Calculated properties

[LDA] MoNi (Pmma) (remark: doubtful: it includes the strain energy of another functional's geometry): formation enthalpy = -0.05 eV/atom
[OFR2] Au5Sn (R32) (remark: doubtful: it includes the strain energy of another functional's geometry): formation enthalpy = -0.03 eV/atom; vs observed: formation enthalpy = -34.8 kJ/mol (ζ′, hcp)
[MS2] B1 NbC: formation enthalpy = -0.60 eV/atom; vs observed: formation enthalpy = -33.6 kcal/mol (cubic)
[LDA] SrAuP (I-4m2) (remark: doubtful: it includes the strain energy of another functional's geometry): formation enthalpy = -0.90 eV/atom
[PET-MAD-S 1.6 (machine-learned potential)] HfZr2Rh3 (Immm): formation enthalpy = -0.92 eV/atom
[PBEsol] MgNbFe2 (Fm-3m): formation enthalpy = 0.07 eV/atom
[HSE06] Ni2GaSnAl (P2/m), superlattice, 1/1 stacking: formation enthalpy = -0.44 eV/atom
[r2SCAN] Sr2AgMg (P21/m): formation enthalpy = -0.14 eV/atom